| formula | case | theory | remark | isotropic ⁶⁹Ga hyperfine coupling a [MHz] | axial ⁶⁹Ga hyperfine coupling b (A∥ = a + 2b) [MHz] |
|---|---|---|---|---|---|
| wurtzite gallium nitride | substitutional As impurity at the N site paired with a substitutional Cd impurity at the Ga site (AsN–CdGa), charge 0, spin 1/2, about Cs symmetry, nucleus: Ga with 4 N at 1.91 to 1.97 Å, 3.31 Å from the atom with the most spin | PBEsol on HSE06 geometries | the isotropic part lacks core polarization | -8.57 | 0.51 |